Simulation summary

tetragonal HgCdTe2(001) [zincblende (100)] on a tetragonal MgTa2O6(100) substrate by r²SCAN+rVV10 with HSE06 band edges -> valence band offset ΔEv (positive if lower in MgTa2O6) 3.39 eV, conduction band offset ΔEc (positive if lower in MgTa2O6) -0.62 eV
cubic ZnS(110) on a monoclinic As2Te3(100) substrate by r²SCAN+rVV10 with HSE06 band edges -> valence band offset ΔEv (positive if lower in As2Te3) -1.27 eV, conduction band offset ΔEc (positive if lower in As2Te3) 1.47 eV
Pt(111)–OsO2(110) (rutile type) interface by r²SCAN+rVV10 -> W_sep 2.01 J/m^2, effective work of adhesion min(W_sep, 2γ_metal) 2.01 J/m^2, contact angle 93 deg, interlayer distance at the interface 1.76 Å
P-4m2 AlInP2(100) [zincblende (110)] on P4/nmm LaCuOSe(102) by r²SCAN+rVV10 -> W_sep 1.06 J/m^2, closest atomic contact across the interface 1.79 Å, interface dipole potential 1.32 eV
Zn(0001)–HfO2(210) (polar orthorhombic hafnia structure) interface by r²SCAN+rVV10 (remark: this method failed a lab check: a work of adhesion's change between two substrates) -> W_sep 0.78 J/m^2, effective work of adhesion min(W_sep, 2γ_metal) 0.78 J/m^2, contact angle 69 deg
Au(001)–Si2N2O(010) (sinoite type) interface by r²SCAN+rVV10 (remark: this method failed its lab check) -> W_sep 1.27 J/m^2, effective work of adhesion min(W_sep, 2γ_metal) 1.27 J/m^2, contact angle 95 deg
orthorhombic AlInN2(100) [wurtzite (11-20)] on a tetragonal CuGaS2(101) substrate by r²SCAN+rVV10 with HSE06 band edges -> valence band offset ΔEv (positive if lower in CuGaS2) -1.33 eV, conduction band offset ΔEc (positive if lower in CuGaS2) -1.00 eV
cubic CdSe(100) on a cubic ScN(100) substrate by r²SCAN+rVV10 with HSE06 band edges -> valence band offset ΔEv (positive if lower in ScN) -0.76 eV, conduction band offset ΔEc (positive if lower in ScN) -0.29 eV